First-principles data

compound & symmetry & theory & median optical excitation energy [eV] \\
\hline
MgGeF6 & P-31c & r2SCAN & 16.12 \\